DFT results

RuCuAl2 (#123)
functional: GGA-PBEsol
lowest zone-center optical phonon frequency (negative if imaginary): 145.2 1/cm

LuMnOTe2 (#12)
functional: PET-OMat-S (machine-learned potential)
lowest zone-center optical phonon frequency (negative if imaginary): 37.13 1/cm

LaCoSiP (P4/nmm)
functional: HSE06
lowest zone-center optical phonon frequency (negative if imaginary): 65.92 1/cm

TaAu5 (#123)
functional: EAM (force field)
remark: doubtful: it relaxed to a cell whose proportions differ from the given one's by over 8%
lowest zone-center optical phonon frequency (negative if imaginary): 31.98 1/cm